First-principles data

With MACE-MPA-0 (machine-learned potential), we obtain for LiOSeY in P3m1 (remark: without LO-TO splitting) a highest Γ-point phonon frequency of 475 cm^-1. When O2Ti (P42/mnm) is measured, the smallest direct gap is 3.2 eV (rutile). Calculations on rutile O2Ti with GW (G0W0@PBE) yield a computed direct gap Eg,dir of 3.242 eV.